Calculated properties

PBE0-D3(BJ) gives the gas-phase reaction BiH2(OSiMe3) → BiH2 + OSiMe3 a Bi-O distance to the leaving ligand in the reactant of 2.057 Å, a total Wiberg-Mayer bond order to the leaving ligand of 0.74, a relaxed force constant of the bond that breaks of 276 N/m, a Bader charge on the leaving ligand in the reactant of -0.62 e and an electronic dissociation energy to unrelaxed fragments of 307 kJ/mol.